1. K2LuNaP2 (Ibam): r²SCAN+rVV10 electron mass (along b) 0.92 m_e, electron mass (along c) 0.92 m_e, electron mass (along a) 1.2 m_e
2. Ca2Li3O6Ta (C2/m): r2SCAN electron mass (at 5° from the normal to the bc plane) 1.5 m_e, electron mass (along b) 1.8 m_e, electron mass (at 5° from c) 2.0 m_e
3. Cl6MnSr (C2/c): r²SCAN+U+rVV10 electron mass (along b) 1.4 m_e, electron mass (along c) 1.5 m_e, electron mass (normal to the bc plane) 9.3 m_e
4. MoO6Y2 (P4_2/mnm): r2SCAN electron mass (in the ab plane) 3.5 m_e, electron mass (along c) 1.6 m_e
5. In2VTe4 (P-3m1): r²SCAN+rVV10 electron mass (in the ab plane) 0.34 m_e, electron mass (along c) 0.47 m_e
6. Cl6RbTa (C2/c): r²SCAN+rVV10 electron mass (at 5° from a) 3.9 m_e, electron mass (across that direction) 2.8 m_e
7. ordered CoBr1.5Cl0.5 (Pmm2): r²SCAN+U+rVV10 electron mass (along a) 4.6 m_e, electron mass (along b) 8.9 m_e, electron mass (along c) 30 m_e
8. CaAgVO4 (P21/m): r2SCAN electron mass (along b) 3.4 m_e, electron mass (at 11° from the normal to the ab plane) 6.7 m_e, electron mass (at 11° from a) 13 m_e